[rev-vdW-DF2] zirconium sulfide (ZrS2) (space group P63mc), +3.6% uniaxial strain along [0001]: mean atomic volume = 24 Å³ per atom